Computed values

Q: What does optB88-vdW give for C4H21NO6 (P21/m) (at 2 GPa) (remark: doubtful)?
A: The reciprocal of the direction-averaged inverse hole effective mass is 3.441 mₑ.